With GGA-PBEsol, we obtain for Ga₃NiY₃Si₂ (P6̄2m) (remark: without LO-TO splitting) a highest zone-center phonon of 325 cm⁻¹.
Calculations on VY₂AsO₈ (I4̄m2) with PET-OMAD-S (machine-learned potential) yield an elastic constant C44 of 51.88 GPa, a Poisson's ratio (Hill average) of 0.323, a longitudinal speed of sound in a polycrystal of 6.711 km/s, a transverse speed of sound in a polycrystal of 3.431 km/s and an elastic Debye temperature of 484.6 K.